First-principles data

r2SCAN+rVV10 gives Hf₀.₅Zr₀.₅O₂:Ho (Pca2₁, 12.5% cation-site substitution, 3.12% of O sites vacant for charge balance) (fully relaxed Hf₁₄Zr₁₄Ho₄O₆₂ supercell, one special quasi-random structure) a mean Bader charge of Ho of 2.21 e, a mean Bader charge of Hf of 2.72 e, a mean Bader charge of Zr of 2.68 e and a mean Bader charge of O of -1.36 e.